According to SG4, ordered SrZn0.5Hg0.5O2 (space group P2/m) has a ΔE_mix vs. R-3m SrZnO2 and R-3m SrHgO2 of 8.287 meV atom⁻¹.